Computed values

When LaOs2Zn2C [P4/mmm] is calculated with HSE, the B_0 is 174 GPa.

When antiperovskite Ba₃SnO [Pm-3m, No. 221] is calculated with GGA-PBEsol, the B_0 is 41 GPa.